Calculated properties

B2GP-PLYP-D3(BJ)//ωB97X-D3(BJ) run on gas-phase dissociation GeMe3(dmp) → GeMe3 + dmp, dmp: 3-dimethylaminopropyl (remark: not checked against measurements) finished: dissociation energy at 0 K = 3.33 eV
r2SCAN-D4//ωB97X-D3(BJ) run on gas-phase dissociation Hf(allyl)(NMe2)3 → Hf(NMe2)3 + allyl (remark: not checked against measurements) finished: dissociation energy at 0 K = 2.75 eV
r2SCAN-D4//ωB97X-D3(BJ) run on the gas-phase dissociation GeCl3(hfac) → GeCl2(hfac) + Cl, hfac: hexafluoroacetylacetonato (remark: not checked against measurements) finished: dissociation energy at 0 K = 2.79 eV
r2SCAN-D4//ωB97X-D3(BJ) run on gas-phase fragmentation Mn(OH)(Me-amd) → Mn(OH) + Me-amd, Me-amd: N,N'-dimethylacetamidinato (remark: not checked against measurements) finished: dissociation energy at 0 K = 3.59 eV
B2GP-PLYP-D3(BJ)//ωB97X-D3(BJ) run on gas-phase dissociation AsH2(hmds) → AsH(hmds) + H, hmds: bis(trimethylsilyl)amido (remark: not checked against measurements) finished: dissociation energy at 0 K = 2.76 eV
B2GP-PLYP-D3(BJ)//ωB97X-D3(BJ) run on gas-phase dissociation Sc(OH)(OiPr)2 → Sc(OiPr)2 + OH (remark: not checked against measurements) finished: dissociation energy at 0 K = 5.42 eV
PBE0-D3(BJ)//ωB97X-D3(BJ) run on the gas-phase dissociation Pd(OH)(dmap) → Pd(OH) + dmap, dmap: 1-dimethylamino-2-propoxo (remark: not checked against measurements) finished: dissociation energy at 0 K = 2.94 eV
r2SCAN-D4//ωB97X-D3(BJ) run on gas-phase dissociation BMe2(OPh) → BMe(OPh) + CH3 (remark: not checked against measurements) finished: dissociation energy at 0 K = 4.10 eV
CCSD(T)//ωB97X-D3(BJ) run on the gas-phase dissociation HfCl2(NEtMe) → HfCl2 + NEtMe (remark: not checked against measurements; spin-contaminated) finished: dissociation energy at 0 K = 4.08 eV
B2GP-PLYP-D3(BJ)//ωB97X-D3(BJ) run on the gas-phase dissociation BCpMe2 → BCpMe + CH3 (remark: not checked against measurements) finished: dissociation energy at 0 K = 4.09 eV
ωB97M-V//ωB97X-D3(BJ) run on gas-phase Sc(2-methylpropan-2-yl)Cl₂ → ScCl₂ + 2-methylpropan-2-yl (remark: not checked against measurements; unsure, as CCSD(T) disagrees) finished: dissociation energy at 0 K = 2.57 eV
r2SCAN-D4//ωB97X-D3(BJ) run on gas-phase dissociation Co(acac)(C4H6) → Co(C4H6) + acac, acac: acetylacetonato, ligand: butadiene (remark: not checked against measurements; a ground state's spin is unsure) finished: dissociation energy at 0 K = 4.50 eV
B2GP-PLYP-D3(BJ)//ωB97X-D3(BJ) run on the gas-phase dissociation TiCl4(py) → TiCl3(py) + Cl, py: pyridine (remark: not checked against measurements) finished: dissociation energy at 0 K = 3.22 eV
PBE0-D3(BJ)//ωB97X-D3(BJ) run on gas-phase dissociation BBr3(NHMe2) → BBr2(NHMe2) + Br (remark: not checked against measurements) finished: dissociation energy at 0 K = 4.05 eV
PBE0-D3(BJ)//ωB97X-D3(BJ) run on gas-phase dissociation As(NEt2)2(OH) → As(NEt2)(OH) + NEt2 (remark: not checked against measurements) finished: dissociation energy at 0 K = 2.36 eV
PBE0-D3(BJ)//ωB97X-D3(BJ) run on gas-phase dissociation BCl2(iPr-amd) → BCl2 + iPr-amd, iPr-amd: N,N'-diisopropylacetamidinato (remark: not checked against measurements) finished: dissociation energy at 0 K = 5.32 eV